Simulation summary

compound; space group; functional; result; expt.
O6 Rb1; C2/c, monoclinic; r2SCAN shifted to the HSE06 gap; "refractive index at long wavelengths 3.57; electronic permittivity 12.7; birefringence at long wavelengths 3.101; birefringence at 589 nm 1.304; onset of direct absorption at 1 per μm 0.49 eV; theoretical onset above band gap 0.00 eV"; -
Cl8 K1 Sr2 Ti1; P2/m, monoclinic; r2SCAN+U+rVV10 shifted to the HSE06 gap; "refractive index at long wavelengths 1.69; electronic permittivity 2.84; refractive index at 589 nm 1.72; birefringence at long wavelengths 0.039; birefringence at 589 nm 0.043; Abbe number 32"; -
jeppeite (K2Ti6O13); C2/m; r2SCAN shifted to the HSE06 gap; "refractive index at long wavelengths 2.10; electronic permittivity 4.43; refractive index at 589 nm 2.17; birefringence at long wavelengths 0.108; birefringence at 589 nm 0.120; Abbe number 23"; -
rhombohedral KIO₃; R3m, rhombohedral; r2SCAN shifted to the HSE06 gap; "refractive index at long wavelengths 1.89; electronic permittivity 3.58; refractive index at 589 nm 1.95; birefringence at long wavelengths 0.183; birefringence at 589 nm 0.214; Abbe number 19"; KIO3 (monoclinic): refractive index = 1.7 (single crystal, at 589 nm, least principal value)